DFT results

crystal & case & theory & remark & core-level Zn 2p3/2 binding energy (from the vacuum level of the adsorbate-free surface, calibrated to one measured line) [eV] \\
\hline
pristine (10-10)-oriented slab of wurtzite-phase ZnO & surface Zn atom (bonded to 3 O, and to 2 O of the adsorbate; level with the adsorbate-free surface's top heavy atom) beside reacted acetylacetone (enol) (split into C5H7O2 (on Zn) and H (on O)), coverage 0.75 × 10¹⁴ cm⁻² & PBEsol ΔSCF on r²SCAN+rVV10 geometries & its calibration, in a metal, may not carry over; other products may be lower & 1026.36 \\